Calculated properties

solid Er(C2H12B2N)3(thf) (C2H12B2N has SMILES [BH3-][N+]([BH3-])(C)C), molecular crystal, space group Pca21, 8 formula units per primitive cell, an ordered model of a disordered crystal by rev-vdW-DF2 => ⟨Er–O⟩ 2.422 Å, ⟨Er–B⟩ 2.761 Å, smallest intermolecular H–H separation 1.91 Å, shortest intermolecular carbon–hydrogen contact distance 2.73 Å, shortest intermolecular boron–hydrogen contact distance 2.89 Å